Calculated properties

Task: estimate the LAK on r²SCAN geometries result for an O atom (bonded to 3 In; to 2 In and 1 Zn without the defect; 2.13 Å from the defect) at interstitial H (charge -1; as H on metal; nearest metals Zn at 1.6 Å, In at 1.9 Å, In at 3.0 Å, In at 3.4 Å and In at 3.5 Å) in amorphous In-Ga-Zn oxide (In:Ga:Zn = 3:1:1) (remark: such values missed their lab check; a learned potential made the glass; usually not the lowest form at this charge).
Answer: nuclear quadrupole coupling constant C_Q of ¹⁷O 4.03 MHz

Q: What does HSE06 on r²SCAN geometries give for an O atom (bonded to 3 Ga; 2.50 Å from the defect) at an O vacancy with two H 3.9 and 4.1 Å away (charge 0; as two H on metals; the missing O was bonded to 3 Ga; the metals nearest to the vacant site are Ga at 2.1 Å, Ga at 2.1 Å, Ga at 2.8 Å, Ga at 2.9 Å and Ga at 2.9 Å) in indium gallium oxide (amorphous, 1 In per 5 Ga) (remark: such values missed their lab check; a learned potential made the glass; includes a lasting rearrangement of the glass)?
A: The nuclear quadrupole coupling constant C_Q of ¹⁷O is 5.68 MHz.

Q: What does r²SCAN with semicore states give for an O atom (bonded to 3 In at 2.10 to 2.15 Å) in amorphous In-Ga-Zn-O (In:Ga:Zn = 2:1:2) (no defects, quench #6) (remark: such values missed their lab check; a learned potential made the glass)?
A: The nuclear quadrupole coupling constant C_Q of ¹⁷O is 2.96 MHz.

Task: estimate the LAK on r²SCAN geometries result for an O atom (bonded to 2 In and 1 Ga; 3.45 Å from the defect) at interstitial H (charge +1; as a hydroxyl; nearest metals In at 2.3 Å, Ga at 2.4 Å, Ga at 2.7 Å, In at 3.0 Å and In at 3.2 Å) in amorphous In-Ga oxide (In:Ga = 2:1) (remark: such values missed their lab check; a learned potential made the glass).
Answer: nuclear quadrupole coupling constant C_Q of ¹⁷O 5.54 MHz

Q: What does HSE06 on r²SCAN geometries give for an O atom (bonded to 4 In; 3.06 Å from the defect) at an O vacancy holding two H (charge +2; as one H on metal and a hydroxyl; the missing O was bonded to 3 In and 1 Zn; nearest metals In at 2.1 Å, In at 2.1 Å, In at 2.6 Å, Zn at 2.9 Å and In at 3.2 Å) in indium zinc oxide (amorphous, 2 In per 1 Zn) (remark: such values missed their lab check; a learned potential made the glass; the sign means little, as η is near 1)?
A: The nuclear quadrupole coupling constant C_Q of ¹⁷O is 2.17 MHz.

Q: What does r²SCAN give for an O atom (bonded to 2 In and 1 Ga; 3.29 Å from the defect) at an O vacancy (charge 0; the missing O was bonded to 1 In and 2 Ga; nearest metals Ga at 1.6 Å, In at 1.7 Å, Ga at 2.8 Å, Ga at 3.2 Å and Ga at 3.6 Å) in amorphous In-Ga-Zn oxide (In:Ga:Zn = 2:3:1) (remark: such values missed their lab check; a learned potential made the glass; includes a lasting rearrangement of the glass)?
A: The nuclear quadrupole coupling constant C_Q of ¹⁷O is 4.69 MHz and the electric-field-gradient (EFG) asymmetry η is 0.29.

Task: estimate the HSE06 on r²SCAN geometries result for an O atom (bonded to 2 In and 1 Zn; 2.81 Å from the defect) at an O vacancy with one H 3.5 Å away (charge -1; as H on metal; the missing O was bonded to 1 Ga and 3 Zn; the metals nearest to the vacant site are Zn at 1.5 Å, Ga at 1.7 Å, Zn at 2.0 Å, In at 3.3 Å and Ga at 3.5 Å) in amorphous In-Ga-Zn-O (In:Ga:Zn = 3:2:1) (remark: such values missed their lab check; a learned potential made the glass; metals trap two of the electrons, and in HSE06 such forms are almost never as stable as charge +1).
Answer: nuclear quadrupole coupling constant C_Q of ¹⁷O 5.72 MHz

Task: estimate the HSE06 on r²SCAN geometries result for an O atom (bonded to 2 In and 2 Zn; 2.53 Å from the defect) at interstitial H (charge +1; as a hydroxyl; nearest metals Zn at 2.3 Å, In at 2.5 Å, In at 2.6 Å, In at 2.8 Å and In at 2.9 Å) in indium zinc oxide (amorphous, 1 In per 2 Zn) (remark: such values missed their lab check; a learned potential made the glass).
Answer: nuclear quadrupole coupling constant C_Q of ¹⁷O 2.50 MHz

Q: What does r²SCAN with semicore states give for an O atom (bonded to 2 In and 2 Zn at 1.96 to 2.20 Å) in amorphous In-Ga-Zn-O (In:Ga:Zn = 2:1:3) (no defects, quench #5) (remark: such values missed their lab check; a learned potential made the glass)?
A: The nuclear quadrupole coupling constant C_Q of ¹⁷O is -2.38 MHz.

Q: What does HSE06 on r²SCAN geometries give for an O atom (neighbours Ga at 1.83 Å (which has 4 O), In at 2.08 Å (6 O), In at 2.14 Å (5 O), In at 2.34 Å (6 O); 2.61 Å from the defect) at interstitial H (charge -1; as H on metal; nearest metals In at 2.0 Å, In at 2.0 Å, Zn at 2.6 Å, Zn at 3.0 Å and Ga at 3.2 Å) in amorphous In-Ga-Zn-O (In:Ga:Zn = 5:1:3) (remark: such values missed their lab check; a learned potential made the glass; usually not the lowest form at this charge; the sign means little, as η is near 1)?
A: The nuclear quadrupole coupling constant C_Q of ¹⁷O is -2.94 MHz and the electric-field-gradient (EFG) asymmetry η is 0.97.

Task: estimate the HSE06 on r²SCAN geometries result for an O atom (bonded to 3 In; 3.25 Å from the defect) at an O vacancy holding one H (charge -1; as H on metal; the missing O was bonded to 2 In and 1 Ga; nearest metals Ga at 1.6 Å, In at 1.7 Å, In at 2.4 Å, Zn at 3.3 Å and Zn at 3.7 Å) in amorphous In-Ga-Zn oxide (In:Ga:Zn = 5:1:6) (remark: such values missed their lab check; a learned potential made the glass; it may ionize in a larger cell; metals trap two of the electrons, and in HSE06 such forms are almost never as stable as charge +1).
Answer: nuclear quadrupole coupling constant C_Q of ¹⁷O 4.65 MHz

Task: estimate the HSE06 on r²SCAN geometries result for an O atom (bonded to 3 Ga; 3.05 Å from the defect) at interstitial H (charge +1; as a hydroxyl; nearest metals Ga at 2.3 Å, Ga at 2.3 Å, Ga at 2.5 Å, Ga at 3.3 Å and Ga at 3.3 Å) in gallium zinc oxide (amorphous, 5 Ga per 1 Zn) (remark: such values missed their lab check; a learned potential made the glass).
Answer: nuclear quadrupole coupling constant C_Q of ¹⁷O 4.98 MHz

Task: estimate the LAK on r²SCAN geometries result for an O atom (bonded to 1 In, 1 Ga and 1 Zn; to 1 In, 2 Ga and 1 Zn without the defect; 3.88 Å from the defect) at interstitial H (charge -1; as H on metal; nearest metals In at 1.9 Å, In at 2.1 Å, Ga at 2.8 Å, In at 3.0 Å and Ga at 3.0 Å) in amorphous In-Ga-Zn-O (In:Ga:Zn = 1:4:1) (remark: such values missed their lab check; a learned potential made the glass; usually not the lowest form at this charge; the sign means little, as η is near 1).
Answer: nuclear quadrupole coupling constant C_Q of ¹⁷O -4.45 MHz

Task: estimate the r²SCAN result for an O atom (bonded to 2 Ga and 1 Zn; 3.32 Å from the defect) at interstitial H (charge -1; as H on metal; nearest metals Ga at 1.6 Å, Ga at 2.5 Å, Zn at 2.6 Å, Ga at 2.9 Å and Ga at 3.1 Å) in gallium zinc oxide (amorphous, 2 Ga per 1 Zn) (remark: such values missed their lab check; a learned potential made the glass; usually not the lowest form at this charge).
Answer: nuclear quadrupole coupling constant C_Q of ¹⁷O 5.56 MHz and electric-field-gradient (EFG) asymmetry η 0.35

Task: estimate the LAK on r²SCAN geometries result for an O atom (bonded to 3 Ga at 1.83 to 2.01 Å) in Ga2O3 in the amorphous phase (no defects, quench #5) (remark: such values missed their lab check; a learned potential made the glass).
Answer: nuclear quadrupole coupling constant C_Q of ¹⁷O 5.52 MHz

Task: estimate the HSE06 on r²SCAN geometries result for an O atom (bonded to 1 Ga and 2 Zn; 3.15 Å from the defect) at an O vacancy holding two H (charge 0; as two H on metals; the missing O was bonded to 1 Ga and 2 Zn; nearest metals Ga at 1.8 Å, Zn at 2.0 Å, Zn at 2.1 Å, Zn at 2.8 Å and Zn at 3.7 Å) in gallium zinc oxide (amorphous, 1 Ga per 1 Zn) (remark: such values missed their lab check; a learned potential made the glass).
Answer: nuclear quadrupole coupling constant C_Q of ¹⁷O 5.47 MHz

Q: What does r²SCAN give for an O atom (bonded to 2 In, 1 Ga and 1 Zn; 2.78 Å from the defect) at an O vacancy holding one H (charge -1; as H on metal; the missing O was bonded to 1 In, 1 Ga and 1 Zn; nearest metals Ga at 1.5 Å, Zn at 1.7 Å, In at 2.3 Å, Zn at 3.0 Å and Zn at 3.3 Å) in low-density amorphous structure of InGaZnO4 at 5.24 grams per cubic centimetre (remark: such values missed their lab check; a learned potential made the glass; it may ionize in a larger cell; metals trap two of the electrons, and in HSE06 such forms are almost never as stable as charge +1)?
A: The nuclear quadrupole coupling constant C_Q of ¹⁷O is 3.70 MHz and the electric-field-gradient (EFG) asymmetry η is 0.35.

Q: What does r²SCAN give for an O atom (bonded to 3 In; 3.42 Å from the defect) at interstitial H (charge -1; as a hydroxyl; nearest metals In at 2.6 Å, In at 3.0 Å, In at 3.0 Å, In at 3.3 Å and In at 3.3 Å) in indium zinc oxide (amorphous, 5 In per 1 Zn) (remark: such values missed their lab check; a learned potential made the glass; the structure isn't a minimum in HSE06; it may ionize in a larger cell; metals trap two of the electrons, and in HSE06 such forms are almost never as stable as charge +1; includes a lasting rearrangement of the glass)?
A: The nuclear quadrupole coupling constant C_Q of ¹⁷O is 5.92 MHz and the electric-field-gradient (EFG) asymmetry η is 0.29.

Q: What does r²SCAN give for an O atom (of a hydroxyl; neighbours Ga at 1.96 Å (which has 4 O), Ga at 2.23 Å (5 O), In at 2.38 Å (6 O); H at 0.970 Å; 0.97 Å from the defect) at an O vacancy holding two H (charge +2; as one H on metal and a hydroxyl; the missing O was bonded to 3 Ga; nearest metals Ga at 1.8 Å, Ga at 2.3 Å, Ga at 2.7 Å, Ga at 3.0 Å and Ga at 3.0 Å) in amorphous In-Ga oxide (In:Ga = 1:2) (remark: such values missed their lab check; a learned potential made the glass; the sign means little, as η is near 1)?
A: The nuclear quadrupole coupling constant C_Q of ¹⁷O is -6.31 MHz and the electric-field-gradient (EFG) asymmetry η is 0.90.

Q: What does r²SCAN with semicore states give for an O atom (bonded to 1 Ga and 3 Zn at 1.87 to 2.24 Å) in amorphous In-Ga-Zn-O (In:Ga:Zn = 1:3:6) (no defects, quench #7) (remark: such values missed their lab check; a learned potential made the glass; the sign means little, as η is near 1)?
A: The nuclear quadrupole coupling constant C_Q of ¹⁷O is 3.08 MHz.

Q: What does HSE06 on r²SCAN geometries give for an O atom (bonded to 1 Ga and 2 Zn; 3.15 Å from the defect) at an O vacancy (charge +2; the missing O was bonded to 1 Ga and 2 Zn; nearest metals Zn at 2.0 Å, Ga at 2.0 Å, Zn at 2.2 Å, Ga at 3.2 Å and Zn at 3.2 Å) in amorphous Ga-Zn oxide (Ga:Zn = 1:2) (remark: such values missed their lab check; a learned potential made the glass; includes a lasting rearrangement of the glass)?
A: The nuclear quadrupole coupling constant C_Q of ¹⁷O is 4.82 MHz.